First-principles data

| Crystal | Symmetry | Case | Method | Remark | Highest-frequency Γ mode without LO–TO splitting [cm-1] |
|---|---|---|---|---|---|
| phosphorus(III) iodide | No. 173 | - | r²SCAN+D3(BJ) | without LO-TO splitting | 304 |
| lanthanum monosulphide | No. 225 | fixed LaSe cell | PET-OMat-S (machine-learned potential) | without LO-TO splitting | 200 |